First-principles data

| compound | system | functional | remark | result |
|---|---|---|---|---|
| amorphous InGaZnO4 cooled from the melt at 3 K/ps | Zn atom (bonded to 4 O at 1.97 to 2.09 Å), non-defective cell, melt-quench realization 8 | r²SCAN | such values missed their lab check; a learned potential made the glass | ⁶⁷Zn quadrupole coupling constant (C_Q) 34.3 MHz; EFG asymmetry parameter η 0.41 |
| amorphous In-Ga-Zn oxide (In:Ga:Zn = 4:2:3) | Zn atom (bonded to 4 O; 3.89 Å from the defect) at an O vacancy (charge 0; the missing O was bonded to 3 In and 1 Zn; nearest metals In at 1.8 Å, Zn at 1.8 Å, In at 2.5 Å, In at 3.1 Å and Zn at 3.6 Å) | r²SCAN | such values missed their lab check; a learned potential made the glass | ⁶⁷Zn quadrupole coupling constant (C_Q) 33.5 MHz; EFG asymmetry parameter η 0.55 |
| amorphous InZnO_x (In/Zn = 1/5) | Zn atom (with a share of the trapped electrons; neighbours O at 1.91, 1.98 and 2.00 Å; nearest metal Zn at 2.46 Å; 4.1 Å from the defect) at interstitial H (charge -1; as a hydroxyl; nearest metals Zn at 2.4 Å, Zn at 2.5 Å, Zn at 2.5 Å, Zn at 2.5 Å and Zn at 2.6 Å) | HSE06 on r2SCAN geometries | such values missed their lab check; a learned potential made the glass; it may ionize in a larger cell; metals trap two of the electrons, and in HSE06 such forms are almost never as stable as charge +1; the sign means little, as η is near 1 | ⁶⁷Zn quadrupole coupling constant (C_Q) -15.5 MHz; EFG asymmetry parameter η 0.85 |
| amorphous indium gallium zinc oxide with an atomic ratio of In:Ga:Zn = 2:1:3 | Zn atom (bonded to 4 O; 3.94 Å from the defect) at an O vacancy holding one H (charge -1; as H on metal; the missing O was bonded to 1 In, 2 Ga and 1 Zn; nearest metals Ga at 1.3 Å, In at 1.7 Å, Zn at 2.7 Å, Ga at 3.1 Å and Zn at 3.3 Å) | r²SCAN | such values missed their lab check; a learned potential made the glass; metals trap two of the electrons, and in HSE06 such forms are almost never as stable as charge +1 | ⁶⁷Zn quadrupole coupling constant (C_Q) 24.8 MHz; EFG asymmetry parameter η 0.53 |
| amorphous GaZnO_x (Ga/Zn = 2/1) | Zn atom (with a share of the trapped electrons; neighbours O at 1.94, 1.97 and 1.99 Å; nearest metal Ga at 2.49 Å; 2.74 Å from the defect) at interstitial H (charge -1; as a hydroxyl; nearest metals Ga at 2.5 Å, Ga at 2.5 Å, Zn at 2.6 Å, Zn at 2.7 Å and Ga at 3.1 Å) | HSE06 on r2SCAN geometries | such values missed their lab check; a learned potential made the glass; metals trap two of the electrons, and in HSE06 such forms are almost never as stable as charge +1; includes a lasting rearrangement of the glass | ⁶⁷Zn quadrupole coupling constant (C_Q) 12.0 MHz; EFG asymmetry parameter η 0.48 |
| amorphous indium gallium zinc oxide with an atomic ratio of In:Ga:Zn = 5:1:6 | Zn atom (bonded to 4 O; 3.28 Å from the defect) at interstitial H (charge -1; as H on metal; nearest metals Ga at 1.6 Å, Ga at 2.4 Å, Zn at 2.4 Å, Zn at 2.9 Å and In at 3.2 Å) | LAK on r2SCAN geometries | such values missed their lab check; a learned potential made the glass; usually not the lowest form at this charge | ⁶⁷Zn quadrupole coupling constant (C_Q) 21.8 MHz |
| amorphous indium gallium zinc oxide with an atomic ratio of In:Ga:Zn = 1:1:4 | Zn atom (bonded to 4 O; 3.61 Å from the defect) at an O vacancy (charge 0; the missing O was bonded to 1 In, 1 Ga and 2 Zn; nearest metals Ga at 1.6 Å, Zn at 1.7 Å, In at 2.4 Å, Zn at 2.6 Å and Zn at 3.3 Å) | HSE06 on r2SCAN geometries | such values missed their lab check; a learned potential made the glass | ⁶⁷Zn quadrupole coupling constant (C_Q) 14.9 MHz |
| amorphous indium gallium zinc oxide with an atomic ratio of In:Ga:Zn = 1:3:2 | Zn atom (bonded to 4 O; 2.77 Å from the defect) at an O vacancy holding one H (charge -1; as H on metal; the missing O was bonded to 1 Ga and 3 Zn; nearest metals Ga at 1.6 Å, Zn at 1.6 Å, Ga at 2.0 Å, Ga at 3.2 Å and Ga at 3.3 Å) | HSE06 on r2SCAN geometries | such values missed their lab check; a learned potential made the glass; it may ionize in a larger cell; metals trap two of the electrons, and in HSE06 such forms are almost never as stable as charge +1 | ⁶⁷Zn quadrupole coupling constant (C_Q) -22.4 MHz |
| amorphous InZnO_x (In/Zn = 1/3) | Zn atom (bonded to 4 O; 3.21 Å from the defect) at an O vacancy (charge +2; the missing O was bonded to 4 Zn; nearest metals Zn at 2.4 Å, Zn at 2.5 Å, Zn at 2.5 Å, Zn at 2.6 Å and Zn at 2.8 Å) | HSE06 on r2SCAN geometries | such values missed their lab check; a learned potential made the glass; the sign means little, as η is near 1 | ⁶⁷Zn quadrupole coupling constant (C_Q) -13.0 MHz |
| amorphous In-Ga-Zn oxide (In:Ga:Zn = 1:3:6) | Zn atom (bonded to 3 O; 2.50 Å from the defect) at interstitial H (charge -1; as a hydroxyl; nearest metals Zn at 2.5 Å, Zn at 2.5 Å, Zn at 2.6 Å, Zn at 2.8 Å and Zn at 3.0 Å) | HSE06 on r2SCAN geometries | such values missed their lab check; a learned potential made the glass; it may ionize in a larger cell; metals trap two of the electrons, and in HSE06 such forms are almost never as stable as charge +1 | ⁶⁷Zn quadrupole coupling constant (C_Q) 19.3 MHz |
| amorphous GaZnO_x (Ga/Zn = 1/2) | Zn atom (bonded to 4 O at 1.88 to 2.01 Å), non-defective cell, melt-quench realization 1 | r²SCAN | such values missed their lab check; a learned potential made the glass | ⁶⁷Zn quadrupole coupling constant (C_Q) -21.4 MHz; EFG asymmetry parameter η 0.20 |
| amorphous GaZnO_x (Ga/Zn = 5/1) | Zn atom (bonded to 5 O; 3.57 Å from the defect) at interstitial H (charge -1; as H on metal; nearest metals Ga at 1.6 Å, Ga at 2.5 Å, Ga at 2.8 Å, Ga at 3.0 Å and Ga at 3.3 Å) | HSE06 on r2SCAN geometries | such values missed their lab check; a learned potential made the glass; usually not the lowest form at this charge | ⁶⁷Zn quadrupole coupling constant (C_Q) -8.8 MHz |
| amorphous indium gallium zinc oxide with an atomic ratio of In:Ga:Zn = 3:1:2 | Zn atom (bonded to 4 O at 1.94 to 2.01 Å), non-defective cell, melt-quench realization 2 | r²SCAN | such values missed their lab check; a learned potential made the glass | ⁶⁷Zn quadrupole coupling constant (C_Q) 13.8 MHz; EFG asymmetry parameter η 0.86 |
| amorphous In-Ga-Zn oxide (In:Ga:Zn = 5:1:3) | Zn atom (bonded to 4 O; 2.47 Å from the defect) at an O vacancy holding one H (charge +1; as H on metal; the missing O was bonded to 2 In and 2 Zn; nearest metals Zn at 1.7 Å, In at 2.5 Å, In at 2.7 Å, Zn at 2.8 Å and Ga at 3.1 Å) | HSE06 on r2SCAN geometries | such values missed their lab check; a learned potential made the glass; includes a lasting rearrangement of the glass | ⁶⁷Zn quadrupole coupling constant (C_Q) 24.1 MHz |
| amorphous indium gallium zinc oxide with an atomic ratio of In:Ga:Zn = 2:2:1 | Zn atom (bonded to 4 O at 1.91 to 2.08 Å) (the 2nd highest in coupling of 3 such), non-defective cell, melt-quench realization 1 | r²SCAN | such values missed their lab check; a learned potential made the glass; the sign means little, as η is near 1 | ⁶⁷Zn quadrupole coupling constant (C_Q) -22.4 MHz; EFG asymmetry parameter η 0.93 |
| amorphous InZnO_x (In/Zn = 1/1) | Zn atom (bonded to 4 O; to 5 O without the defect; 2.64 Å from the defect) at an O vacancy (charge 0; the missing O was bonded to 1 In and 3 Zn; nearest metals In at 1.7 Å, Zn at 1.7 Å, Zn at 1.7 Å, Zn at 2.6 Å and Zn at 3.3 Å) | r²SCAN | such values missed their lab check; a learned potential made the glass | ⁶⁷Zn quadrupole coupling constant (C_Q) 22.0 MHz; EFG asymmetry parameter η 0.37 |